Calculated properties

Q: What does DD-RSH-CAM give for BaMgO2 in P4/nmm?
A: The calculated minimum vertical band gap is 5.722 eV.

Q: What does r²SCAN give for Ir4Bi4TeSe3 in R3?
A: The direction-averaged hole mass mh (harmonic mean) is 0.316 m_e.